Calculated properties

rVV10 predicts that RhSbS3 [P2_1/m] has a shear modulus (VRH average) of 18.55 GPa, a Young's modulus E in the Hill approximation of 48.65 GPa and a Poisson's ratio νH in the Hill approximation of 0.311.
r2SCAN+rVV10 predicts that a neutral N interstitial in Co3Cu2 [Cm] (30-atom cell) has a near-Fermi-level density of states (DOS, window half-width ≈ 0.4 eV) of 0.740 states/eV per atom, a spin polarization near the Fermi level of -59.32 % and a maximum atom-resolved spin moment of 1.972 Bohr magnetons.
r2SCAN gives La substituting for Hf (8-fold site) in Hf5Ge3 [P63/mcm] (1 in 20) a lattice parameter along the a axis of 8.009 Å, a cell parameter along the c axis of 5.596 Å, a mean distance between the dopant and its 8 nearest neighbours of 2.921 Å and a relative change in volume per atom of 2.456 %.
HSE06+D3(BJ) predicts that Ga substituting for Sn in ZrTi2SnS8 [P2/m] (1 in 4) (remark: doubtful: it includes the strain energy of another functional's geometry) has a substitution energy E_sub of 0.51 eV.
HSE06 predicts that an In atom occupying an Y lattice site (InY) in Y2C3N6 [R-3c] (1 in 8) has a computed width of the largest electronic gap close to EF of 4.676 eV and a computed energy of the lowest unoccupied state relative to the highest occupied state of 4.676 eV.
r2SCAN+SOC gives the neutral Te self-interstitial (Te_i) in cadmium mercury zinc telluride (Cd4HgZnTe6) [R3] (24-atom cell, from the pure elements) (remark: doubtful: it includes the strain energy of another functional's geometry) an E_f of 1.64 eV.
PBEsol predicts that a S atom occupying a Se lattice site (SSe) in Zn3Se2Te [I-4m2] (1 in 10) has a substitution energy E_sub of -0.20 eV.
LDA gives a neutral Hf interstitial in Hf6PdAs2 [P31m] (27-atom cell, from the pure elements) (remark: doubtful: it includes the strain energy of another functional's geometry) an E_f of 2.63 eV.
HSE06 gives a (1 0 0)-oriented surface of hafnium iridium silicide (Hf2IrSi2) [Immm] (7.5 Å film) (remark: doubtful: it includes the strain energy of another functional's geometry) a surface energy of 2.71 J/m².
PBEsol predicts that a (100)-oriented slab of magnesium tin phosphide (MgSnP) (about 9 Å thick (on the ordered crystal's own axes), with Ca for the outermost Mg) has an average nearest-neighbor distance ⟨dNN⟩ of 2.537 Å, a vertical height h between the lowest and highest atoms of 7.336 Å and a nearest-neighbor distance between a substituted site and the rest of the film of 2.695 Å.
TPSSh gives C3Sn3Si2 [Cm] a computed band gap Eg of 0.74 eV.
HSE03 predicts that a (0001)-oriented surface of NbNi3 intermetallic [P6_3/mmc] (4.3 Å film) has a near-Fermi-level density of states (DOS, window half-width ≈ 0.2 eV) of 0.409 states/eV per atom.
HSEsol predicts that a (0 0 1)-oriented surface of Cu2ZrSSeTe [C2/m] (14.0 Å film) has an ionisation energy of 4.67 eV.
r2SCAN+D3(BJ) gives the neutral As self-interstitial (As_i) in HfAsO4F [C2/m] (28-atom cell, from the pure elements) (remark: doubtful: it includes the strain energy of another functional's geometry) an E_f of 2.36 eV.
r2SCAN predicts that Li4SrBi2 intermetallic [R-3m] has a computed band gap Eg of 0.90 eV.
PET-OMAD-S (machine-learned potential) gives a (1 0 0)-oriented surface of Al3AsSb2 [I-4m2] (4.3 Å film) a surface energy of 0.57 J/m².
BLYP gives a (1 0 0)-oriented surface of Ni2AuZn intermetallic [I-4m2] (3.7 Å film) (remark: doubtful: it includes the strain energy of another functional's geometry) a surface energy of 1.04 J/m².
PBEsol predicts that a (1 1 0)-oriented surface of Ba3Mg2 intermetallic [P4/mmm] (6.0 Å film) has a near-Fermi-level density of states (DOS, window half-width ≈ 0.2 eV) of 1.375 states/eV per atom.
PET-OMat-S (machine-learned potential) gives MnNiZn3Cd3 intermetallic [Amm2] an enthalpy of formation of 0.07 eV atom⁻¹.
r2SCAN+SOC predicts that the (111) surface of Nb [Fd-3m] (11.0 Å film) has a surface energy of 2.50 J/m². When Nb (Im-3m) is measured, the mean surface energy is 2.1 J/m² (high temperature, near melting point).
r2SCAN predicts that a neutral Cr-on-Hf antisite (site 2 of 2) in HfMo2CrN4 [Pm] (32-atom cell) has a mean radial displacement of the defect's first coordination shell (positive outward) of -0.069 Å and a maximum host-atom displacement of 0.087 Å.
HSE06 predicts that a (1 1 0)-oriented surface of Sc2RhPd intermetallic [P4/mmm] (6.8 Å film) has an electron work function of 3.83 eV.
HISS gives a (0 1 0)-oriented surface of Mg2Zn2Se3Te [Cm] (8.3 Å film) (remark: doubtful: it includes the strain energy of another functional's geometry) a surface energy of 0.41 J/m².
HSE06 predicts that a (1 1 0)-oriented surface of indium tin iodide (InSnI3) [C2/m] (8.6 Å film) has an average nearest-neighbor distance ⟨dNN⟩ of 2.973 Å, a film thickness (nucleus to nucleus) of 7.406 Å and a shortest nearest-neighbor distance of 2.889 Å.
SG4 predicts that PtCoAl3 [P21/m] has a mean atomic volume of 14.6 Å^3/atom.
HSE06 predicts that a (1 0 0)-oriented surface of HfPd2Cu intermetallic [I4/mmm] (3.9 Å film) (remark: doubtful: it includes the strain energy of another functional's geometry) has a surface energy of 1.96 J/m².
HSE06 predicts that a (10-10)-oriented surface of Ca2RuGa3 intermetallic [P6_3/mmc] (4.7 Å film) has a computed band gap Eg of 0.00 eV.
SevenNet-l3i5 (machine-learned potential) gives a neutral Y monovacancy (VY) in magnesium yttrium bismuth oxide (Mg2YBiO6) [R3] (40-atom cell, from the pure elements) an E_f of 12.65 eV.
HSE06 predicts that a (1 0 1)-oriented surface of Sc5CoAg4 intermetallic [P4/mmm] (9.6 Å film) has a magnetic moment of 0.01 μ_B/atom.
HSE06 predicts that a neutral Te-on-Se antisite defect (TeSe) in SnGe3SeTe3 [Cm] (48-atom cell) has a computed width of the largest electronic gap close to EF of 0.443 eV and a computed energy of the lowest unoccupied state relative to the highest occupied state of 0.443 eV.
r2SCAN gives an Ag atom occupying a Pt lattice site (AgPt) (next to 4 Co and 8 Fe) in Fe4CoPt3 intermetallic [C2/m] (1 in 12) (remark: doubtful: the cells may differ in a second way, such as a distortion that only some of them made, so their differences needn't come from the stated change) a substitution energy E_sub of 1.42 eV.
LDA predicts that hexagonal Ni3N has a near-Fermi-level density of states (DOS, window half-width ≈ 0.4 eV) of 0.718 states/eV per atom.